{"formula": "interstitial N near the Si(001)/Si4O5N2 interface", "case": "bonded to 3 Si (charge +1) or 2 Si (charge -1), 1.5 Å into Si from interface 2", "xc": "r²SCAN", "remark": "one site in one model; includes a wider rearrangement of the stack; its rebonding leaves an atom further out short of a bond; the defect moves or rebonds away from this site; the same calculation in HSE06 missed its lab check", "trap energy ET − EV for the +1/0 transition, referenced to the Si valence band [eV]": 0.30}
{"formula": "V_O near the interfaces of a Hf0.5Zr0.5O2/SiO2 bilayer on Si(001)", "case": "2.7 Å into the amorphous Hf0.5Zr0.5O2 from interface 2, the first interface of SiO2 with Hf0.5Zr0.5O2, at a site bonded to 1 Hf + 2 Zr", "xc": "HISS", "remark": "one site in one model; a metastable level in HSE06; the same calculation in HSE06 missed its lab check", "trap energy ET − EV for the +1/0 transition, referenced to the Si valence band [eV]": 1.02}